Computed values

Calculations on Y on Al's site next to a vacancy of N in wurtzite AlN (space group P63mc) (charge 0, spin 1/2, about Cs symmetry, nucleus: N with 4 Al at 1.92 to 1.93 Å and 1 Y at 2.85 Å, 2.85 Å from the atom with the most spin) with r2SCAN on HSE06 geometries yield a C<sub>Q</sub>(¹⁴N) of 0.34 MHz and a net spin within the atom's Voronoi cell of 0.055 electrons.